Computed values

DFT (PBE) predicts that a sheet of Hf4PtS8TeSe has a formation energy of -1.20 eV per atom.